Compound; Space group; Case; Method; Remark; Result
AlHfSc2C; P4/mmm; -; DFT (LDA); -; electronic DOS in a window of about ±0.4 eV centered on the Fermi energy 0.405 states/eV per atom
Zr2Ge; I4/mcm; -; DFT (LDA); -; enthalpy of formation -0.80 eV atom⁻¹
Zn2CaCs2Se3S; Cm; -; r2SCAN+rVV10; -; CBM effective mass 0.29 m₀
Zn3HgSTe3; R3m; -; DFT-PBEsol; without LO-TO splitting; highest-frequency Γ mode without LO–TO splitting 302 cm^-1
SnGeSi; P-3m1; -; hybrid DFT (HSE06); -; min. optical phonon freq. at Γ (imag. as negative) 45.07 cm^-1
CoNb2; I4/mmm; -; DFT (r2SCAN); -; "calculated density 8.588 g/cm³; mean NN distance 2.652 Å; unit-cell parameter a 2.875 Å; lattice parameter c 11.45 Å; average nearest-neighbor distance at the 14-coordinate Nb site 2.991 Å"
NiCo2FeN; P4/mmm; using the FeCo2PdN cell parameters; hybrid DFT (HSE06); -; min. optical phonon freq. at Γ (imag. as negative) 107.3 cm^-1
Bi2Ir2SeS; P21; -; r2SCAN+D3(BJ); -; "Γ-point frequency of the computational cell's topmost phonon branch 320.5 cm^-1; mixing energy relative to IrBiSe and IrBiS in the P213 structure 10.19 meV per atom"
Pb2SrBr5Cl; Cm; -; SCAN+rVV10; -; CBM effective mass 0.81 m₀
SrPbS2O8; P-3m1; on the lattice of SrCaS2O8; LMBJ; -; theoretical min. direct gap 6.977 eV
PdPtFeTa; I-4m2; -; DFT (r2SCAN); -; min. optical phonon freq. at Γ (imag. as negative) 122.1 cm^-1
BaMg2Ge2; I4/mmm; on the lattice of BaMg2Au2; BEEF-vdW; -; theoretical band gap 0.00 eV
Ge6S3Se2Te; C2/m; -; DFT-PBEsol; -; enthalpy of formation -0.22 eV atom⁻¹
Nb2CN; P3m1; -; DFT (r2SCAN); without LO-TO splitting; highest-frequency Γ mode without LO–TO splitting 644 cm^-1
HfMgSiO5; Cc; external pressure of 4 GPa; DSH; -; theoretical band gap 8.09 eV
CuGePS; R3m; +2.25% shear strain between [1-100] and [11-20]; DFT-PBEsol; without LO-TO splitting; highest-frequency Γ mode without LO–TO splitting 397 cm^-1